DFT results

Br6MnNp (R-3) by r2SCAN+U -> mean Bader basin volume (Mn) 12.5 Å³, mean Bader basin volume (Np) 19.8 Å³, mean Bader basin volume (Br) 36.6 Å³
CaGe4LaNi2 (Amm2) by r2SCAN -> field gradient Vzz (Ca) 0.77 ×10²¹ V/m², field gradient's asymmetry (Ca) 0.67, quadrupole coupling size (Ca) 0.759 MHz, highest NQR line (Ca) 0.155 MHz, field gradient Vzz (La) 4.69 ×10²¹ V/m², field gradient's asymmetry (La) 0.95